We ran r²SCAN on ZnO (P63mc) with Mo on 1.39% of the Zn sites (5.9×10²⁰ cm⁻³) (periodic array of neutral dopants, at the undoped r2SCAN lattice, site symmetry 3m, no spin-orbit coupling) (remark: not checked against measurements) and found that its computed mean energy of the in-gap dopant band (majority spin, VBM = 0) is 0.82 eV, its computed offset from the valence band maximum to the bottom of the majority-spin in-gap dopant band is 0.81 eV, its computed in-gap impurity band (IB) upper edge for majority spin (VBM = 0) is 0.82 eV, its filling fraction of the dopant-induced majority-spin band in the gap is 100 %, its Mo contribution to the majority-spin impurity band in the band gap is 69 % and its total projected weight on Mo's neighbors of the in-gap impurity states in the majority spin channel is 19 %.
We ran rev-vdW-DF2 on the reaction CH3CH2CH2CH2* → CH3CH2CH2CH* + H* on Si-terminated ZrSi2(021) (axes c < a < b) (remark: this method missed its lab check) and found that its forward barrier Ea,fwd, referenced to the adsorbed reactant is 1.05 eV.
We ran HSE on a substitutional Bi impurity at the Hf site in zircon-type hafnium silicate (net spin 1 μB at charge 0 and 0 μB at charge -1) and found that its charge-state transition level (0/1-) referenced to the VBM is 2.06 eV and its charge-state transition level (0/1-) under the CBM is 5.18 eV.
When a Zn atom (neighbours O at 1.87, 1.94 and 2.01 Å; H at 1.63 Å; nearest metal Ga at 3.00 Å; 1.63 Å from the defect) at interstitial H (charge -1; as H on metal; nearest metals Zn at 1.6 Å, Zn at 1.7 Å, Zn at 2.8 Å, Ga at 3.0 Å and Zn at 3.1 Å) in a-GaZnO (Ga:Zn = 2:1) is calculated with r²SCAN (remark: such values missed their lab check; a learned potential made the glass; usually not the lowest form at this charge), the zinc-67 quadrupolar coupling C_Q is -14.3 MHz and the EFG asymmetry parameter η is 0.72.
We ran LAK on r2SCAN geometries on an O atom (bonded to 3 In and 1 Ga; 3.04 Å from the defect) at interstitial H (charge -1; as a hydroxyl; nearest metals Ga at 2.4 Å, In at 2.6 Å, In at 2.7 Å, In at 2.8 Å and In at 2.9 Å) in a-InGaO (In:Ga = 3:1) (remark: such values missed their lab check; a learned potential made the glass; metals trap two of the electrons, and in HSE06 such forms are almost never as stable as charge +1; includes a lasting rearrangement of the glass) and found that its ¹⁷O quadrupole coupling constant (C_Q) is -2.59 MHz.
When the gas-phase dissociative ionization e⁻ + ZrCl4(PH3) → ZrCl3(PH3)⁺ + Cl + 2 e⁻ is calculated with CCSD(T)//ωB97X-D3(BJ) (remark: not checked against measurements), the reaction threshold energy from thermochemistry at 0 K is 11.14 eV.
We ran ωB97M-V/SMD//B3LYP-D4 with no outer waters on aqueous [WO3(C2H4O2)(H2O)]²⁻ (distorted octahedral, singlet, ligand bound by 2 alcohol O; ligand, in any protonation state: ethylene glycol) and found that its IAO-derived charge on the tungsten atom is 1.97 e, its intrinsic atomic orbital charge on the ethylene glycol ligand is -1.20 e, its mean IAO charge per oxido ligand is -0.94 e, its intrinsic atomic orbital (IAO) charge of the aqua ligand is 0.05 e and its IAO partial charge of the most positively charged hydrogen atom is 0.413 e.
When an O atom (neighbours Ga at 1.79 Å (which has 4 O), Ga at 1.96 Å (5 O), In at 2.33 Å (4 O); 3.23 Å from the defect) at an O vacancy with one H 2.5 Å away (charge -1; as H on metal; the missing O was bonded to 2 In, 1 Ga and 1 Zn; the metals nearest to the vacant site are In at 1.8 Å, In at 1.9 Å, Ga at 2.3 Å, Zn at 2.5 Å and Zn at 3.7 Å) in amorphous In-Ga-Zn oxide (In:Ga:Zn = 1:3:2) is calculated with HSE06 ΔSCF on r2SCAN geometries (remark: not checked against measurements; a learned potential made the glass; metals trap two of the electrons, and in HSE06 such forms are almost never as stable as charge +1; without the cell's charged background, about 0.2 eV higher per unit of positive charge), the ΔBE(O 1s) relative to the O mean in the defect-free film is -0.50 eV.
When one He atom on free-standing graphene with a trivacancy (at the transition state for passing through) is calculated with RPBE-D3(0) on r2SCAN+rVV10 geometries (remark: the spin state depends on the k-mesh), the net spin magnetic moment μs is 1 Bohr magnetons.
We ran GGA-PBEsol on Ni/Au(111) (single adatom, 1.5% biaxial tensile strain) (remark: the same calculation in r2SCAN+rVV10 missed its lab check on metal adatoms) and found that its adatom binding energy relative to the free atom (negative = bound) is -3.622 eV.
We ran r2SCAN with semicore states on a Zn atom (bonded to 4 O at 1.92 to 2.09 Å) in a-InZnO (In:Zn = 1:5) (defect-free, quenched sample 3) (remark: such values missed their lab check; a learned potential made the glass) and found that its zinc-67 quadrupolar coupling C_Q is -20.1 MHz.
We ran DD-PBE0 on HSE06 geometries on interstitial Ir in alpha-quartz SiO2 (P3221) (charge 0, spin 1/2, about C1 symmetry, nucleus: O with 2 Si at 1.61 Å, 3.35 Å from the atom with the most spin) and found that its ¹⁷O Fermi contact term is -2.64 MHz, its anisotropic ¹⁷O hyperfine coupling constant b (A∥ = a + 2b) is -0.47 MHz, its ¹⁷O NQCC is -5.28 MHz and its site spin magnetisation (Voronoi-cell integration) is 0.002 electrons.
When the aqueous cleavage of the Si-Si bond of Si(NH2)3-SiH3 (a cluster model of silicon-rich nitride) by HF2⁻ (3 further explicit waters, etchant at 1 mol/L, an alternative to the lowest path found, associative path) is calculated with LC-ωPBE-D3(BJ)/SMD//B3LYP-D4 (remark: this method missed its lab check), the Gibbs free energy barrier at 25 °C (largest rise from the reactants or any preceding minimum) is 73.7 kJ/mol.
When the band of the symmetric Mo-F stretch of F bonded to three Mo (one mode per cell) at the reacting site before the step WF5* → WF4* + F* (earlier: WF6 dissociates at its bond to F) on bare Mo(110) (1.1 nm² cell) is calculated with GGA-PBEsol (remark: such values missed their lab check in r2SCAN+rVV10), the harmonic frequency is 405 cm⁻¹.
We ran ωB97X-D3(BJ) on an intermediate in the gas-phase ligand metathesis GaH(CH₃)₂ + BH₃ → GaH₂(CH₃) + BH₂CH₃ (singlet, with both the old and the new bonds) and found that its d(B–C) for the bond formed by the reaction is 1.69 Å and its Mayer bond order of the B–C bond formed in the reaction is 0.86.
When P on In's site next to P on In's site in zinc-blende InP (F-43m) (charge +1, spin 1/2, about C1 symmetry, nucleus: In with 4 P at 2.54 to 2.59 Å, 6.42 Å from the atom with the most spin) is calculated with PBEsol on HSE06 geometries (remark: this charge is never the stable one), the site spin magnetisation (Voronoi-cell integration) is 0.025 electrons.